First-principles data

[r²SCAN] Ti5Ta5N8 (P63/mmc): net magnetization = 0.00 μB/atom
[r²SCAN] barium sulfate (I-42m): net magnetization = 0.00 μB/atom
[r2SCAN+rVV10] Mg₃TiSe₅ (P2/c): ΔE_f = -1.39 eV atom⁻¹
[r2SCAN+rVV10] Zn3Sb2As4 (C2/c): ΔE_f = -0.14 eV atom⁻¹
[HSE] Al₆MoO₁₂ (R-3): ΔE_f = -2.82 eV atom⁻¹
[r2SCAN+rVV10] GeS4 (P21): theoretical density = 2.50 g/cm³, ΔE vs. competing phases = 14 meV/atom, atomisation energy per atom = 3.50 eV atom⁻¹
[r2SCAN+rVV10] RhVS₄ (P-1): net magnetization = 0.00 μB/atom
[r²SCAN] TaRuAs (Pnma): mean atomic volume = 15.2 A^3/atom
[r2SCAN+rVV10] LaCO (C2/m): computed E_g = 3.29 eV
[GW (G0W0 from r2SCAN)] B2O3 (R-3c): computed E_g = 8.67 eV [measured: B2O3 (phase not stated): band gap = 9.0 eV]
[r2SCAN+rVV10] LaPdCu₂ (Pmma): net magnetization = 0.00 μB/atom
[r2SCAN+rVV10] SnNb₂O₅ (P-1): theoretical density = 5.68 g/cm³, ΔE vs. competing phases = 62 meV/atom, atomisation energy per atom = 6.41 eV atom⁻¹, total DOS at the Fermi energy = 0.14 per eV per atom